Calculated properties

crystal, case, theory, remark, result
"freestanding (101)-oriented HfO₂ thin film 8 cation layers thick, cut from the ferroelectric orthorhombic Pca2_1 phase", "P ∥ c, 1 NH₃(ads) per face, 36 Å² cell", r2SCAN+rVV10, not checked against measurements; it may have no barrier to the lower form; only metastable, interlayer spacing between cation layers 1 and 2 (numbered from the positively polarized surface) 1.487 Å; interlayer spacing between cation layers 2 and 3 (numbered from the positively polarized surface) 1.935 Å; interlayer spacing between cation layers 3 and 4 (numbered from the positively polarized surface) 1.798 Å; interlayer spacing between cation layers 4 and 5 (numbered from the positively polarized surface) 1.859 Å; interlayer spacing between cation layers 5 and 6 (numbered from the positively polarized surface) 1.830 Å; interlayer spacing between cation layers 6 and 7 (numbered from the positively polarized surface) 1.915 Å
a free-standing (-101) film of 8 cation layers cut from monoclinic (P21/c) ZrO2, with 1 NH3 taken up on each face per 35 Å² cell, r2SCAN+rVV10, not checked against measurements, "d_1,2 (cation layers numbered from the surface, mean of both surfaces) 1.852 Å; d_2,3 (cation layers numbered from the surface, mean of both surfaces) 1.968 Å; d_3,4 (cation layers numbered from the surface, mean of both surfaces) 2.000 Å; d_4,5 (cation layers numbered from the surface, mean of both surfaces) 1.963 Å"
isolated slab with 8 metal-atom layers built from bulk P42/nmc Hf₀.₅Zr₀.₅O₂ in the (112) orientation, "cations ordered in alternating Hf and Zr planes, 3 H₂O added to each face of the 37 Å² surface cell, Miller indices for a 3.6 × 3.6 × 5.2 Å cell", r2SCAN+rVV10, not checked against measurements; it may have no barrier to the lower form; only metastable, "d_1,2 (cation layers numbered from the surface, mean of both surfaces) 1.684 Å; d_2,3 (cation layers numbered from the surface, mean of both surfaces) 1.945 Å; d_3,4 (cation layers numbered from the surface, mean of both surfaces) 1.786 Å; d_4,5 (cation layers numbered from the surface, mean of both surfaces) 1.866 Å"